Calculated properties

formula & theory & remark & result \\
\hline
NbAu$_{2}$(10$\bar{1}$1) on a MgAg(110) substrate & r²SCAN+rVV10 & - & W$_{sep}$ 2.79 J m-2; minimum atom–atom distance between film and substrate 2.60 Å; ΔΦ (film relative to the substrate) 0.59 eV \\
Rh(111) on top of CaTiO$_{3}$(001) (orthorhombic perovskite type) & r²SCAN+rVV10 & this method failed a lab check: a work of adhesion's change between two substrates & W$_{sep}$ 1.24 J m-2; work of adhesion (capped at twice the metal surface energy) 1.24 J m-2; θ$_{c}$ 122 deg \\
Cu(111) on top of Mo$_{5}$Si$_{3}$(101) (W5Si3 type) & r²SCAN+rVV10 & - & W$_{sep}$ 3.46 J m-2; work of adhesion (capped at twice the metal surface energy) 3.46 J m-2; interface spacing 1.81 Å \\
Bi$_{3}$Lu on top of a-SiO$_{2}$ & r²SCAN & a learned potential made the glass & effective work function of the metal on the dielectric 4.173 eV; metal work function after separation from the dielectric 3.902 eV; W$_{sep}$ (unrelaxed) 0.671 J m-2 \\
Pt(001) on top of La$_{2}$SiO$_{5}$(100) (X1 oxyorthosilicate type) & r²SCAN+rVV10 with HSE06 band edges & - & Schottky barrier to the conduction band 3.71 eV \\
SrAgP(10$\bar{1}$0)/tetragonal PbTiO$_{3}$(210) heterointerface & r²SCAN+rVV10 with HSE06 band edges & - & valence band offset of the film with respect to the substrate 2.64 eV; conduction band offset of the film with respect to the substrate 0.73 eV \\
CaPd on top of a-Al$_{2}$O$_{3}$ & r²SCAN & a learned potential made the glass; this method failed a lab check: effective work function on HfO₂ & effective work function of the metal on the dielectric 3.330 eV \\
interface of KTa$_{0.75}$Nb$_{0.25}$O$_{3}$ with PbZr$_{0.5}$Ti$_{0.5}$O$_{3}$ grown on NdScO$_{3}$(001) & a dielectric-dependent hybrid + spin-orbit coupling & this method failed a lab check: barrier for electrons & conduction band offset of the second layer with respect to the first layer 0.611 eV \\
interface of NaNbO$_{3}$ with SrTiO$_{3}$ grown on SrTiO$_{3}$(001) & a dielectric-dependent hybrid + spin-orbit coupling & - & valence band offset of the first layer with respect to the second layer -0.346 eV; computed E$_{g}$(first layer) 3.481 eV; computed E$_{g}$(second layer) 3.447 eV \\
Nb(100) on a TaN(10$\bar{1}$0) (P$\bar{6}$m2) substrate & r²SCAN+rVV10 & - & W$_{sep}$ 3.84 J m-2; minimum atom–atom distance between film and substrate 2.08 Å; ΔΦ (film relative to the substrate) -1.69 eV \\
Cmcm scandium monosilicide (010)/Fm3̄m cesium hexachloroplatinate (111) stack & r²SCAN+rVV10 & - & minimum atom–atom distance between film and substrate 2.45 Å; interface dipole Δ -3.17 eV \\
BaAg$_{2}$(011) contact on GdGaO$_{3}$(001) & r²SCAN+rVV10 with HSE06 band edges & this method failed a lab check: a barrier's change between two metals on one substrate; 4f levels left out & Schottky barrier to the conduction band 2.14 eV; Schottky barrier to the valence band 3.69 eV \\